[rev-vdW-DF2//r²SCAN+rVV10] Ge(111) with one H on each top Ge atom, etch step (*Ge)Si(OH)3 + H(g) → *Ge• + SiH(OH)3(g) (H• breaking the last Si-Ge back bond, from the Si side), surface unit cell of 1.25 nm² (remark: not checked against measurements): overall reaction energy, separated reactants to separated products = -1.30 eV, energy of the adsorbed products relative to the separated reactants, before desorption = -1.54 eV, E_des(product) = 0.24 eV
[r²SCAN+rVV10 on rev-vdW-DF2 geometries] clean Ru(0001) single-crystal surface, ordered monolayer of the amine C18H39N (R-NH2 → RNH2*, R = octadecyl), coverage 5.29 molecules nm⁻², 1 per surface cell (remark: not checked against measurements): per-molecule reaction energy ΔEr (from the uncoated surface and gaseous reactant, ΔEr < 0 favorable) = -2.44 eV, work function Φ of the uncoated substrate = 5.16 eV
[PBEsol (partly with r²SCAN force constants) + T-matrix and Boltzmann transport] ZnInGaO4 [R3m], P on In's site, ordered model, charge +2, no free-carrier scattering, 1e20 defects/cm³, averaged over directions (remark: the same calculation in r2SCAN missed its lab check on dopants that give free carriers; the defect's scattering is probably a little low; the real, disordered material conducts heat much less well; probably a little high, from the phonon mesh): increase in thermal resistivity at 300 K = 11 m K/kW
[rev-vdW-DF2] solid Ca(C13H22N)2 (C13H22N has SMILES Cc1c(C)c(CCN(C)C)[c-](C)c1C), molecular crystal, space group R-3c, Z = 6 in the primitive cell, hypothetical structure based on the Ba analogue: density = 1.157 g/cm^3, lattice constant a = 17.119 Å, lattice constant c = 43.246 Å
[r²SCAN on HSE06 geometries] HfO2 [Pca21], Mg_Hf-La_Hf complex, charge 0, spin 1/2, about C1 symmetry, nucleus: Hf with 7 O at 2.05 to 2.22 Å, 2.17 Å from the atom with the most spin (remark: the electron may be partly the host's own): site spin magnetisation (Voronoi-cell integration) = -0.013 electrons
[PBEsol] NiSi [Pnma], interstitial Ni (remark: the same calculation in r2SCAN missed its lab check on diffusion in compounds; the path runs obliquely to this direction): Em (∥ a) = 2.05 eV, activation energy for diffusion along a (formation + migration), stoichiometric crystal at 300 °C = 3.37 eV
[r2SCAN] monoclinic ZrO2 [P21/c], Ca_Zr-C_O complex, charge +4, at a 3-fold site of O, C1 symmetry, atom: the defect's C, with 3 O and 3 Zr as neighbours: largest wavenumber from the one-atom partial Hessian (rest of the lattice frozen) = 1328 cm⁻¹, ν̃_E (intermediate-stiffness axis, all other atoms fixed) = 1253 cm⁻¹, single-atom vibrational frequency in the softest direction with all other atoms frozen = 733 cm⁻¹
[r²SCAN+rVV10] single Sc adatom on a free-standing pristine 1T-HfS2 monolayer, adatom at its adsorption site, supercell with 48 sheet atoms (remark: the spin state depends on the k-mesh): ε_HOMO relative to E_vac on the atom's side = -4.54 eV, absolute LUMO level on the vacuum scale, atom side = -4.25 eV
[rev-vdW-DF2//r²SCAN+rVV10] α-cristobalite SiO2(101) with 4.9 single silanols per nm², reaction O-H* + SiCl4 + MeNH2 → O-SiCl3* + MeNH2·HCl (first ligand exchange), 1.63 nm² cell (remark: r2SCAN+rVV10 missed its lab check on barriers): activation energy Ea measured from the adsorbed state = 0.43 eV, energy of the activated complex with the isolated reactants taken as zero = -0.87 eV, reverse barrier from the adsorbed products = 1.46 eV, overall activation energy (maximum energy increase from any state to any later state, including desorption) = 1.51 eV
[r²SCAN + Kubo-Greenwood on PBEsol geometries] amorphous Sc2Al, melt-quenched, atoms at rest (remark: this method missed its lab check on glasses; a learned potential made the glass): residual resistivity ρ0 = 209 μΩ-cm
[r2SCAN] α-GaN, Mg_Ga-Li_Ga complex, μ_tot(q = -1) = 2 μB, μ_tot(q = -2) = 1 μB (remark: the pair isn't bound at some charges; such barriers missed their lab check, and real ones can be far lower): activation barrier for capture of a hole at charge -2, Marcus model = 0.13 eV
[r2SCAN] zinc-blende GaSb [F-43m], vacancy of Sb, net spin 1 μB at charge 0 and 0 μB at charge -1 (remark: one charge is never the lowest (negative U); the same atoms are lower as another defect; one vibration describes it poorly; from an extrapolated curve; such values missed their lab check): HR factor, q = 0, starting at the q = -1 geometry = 44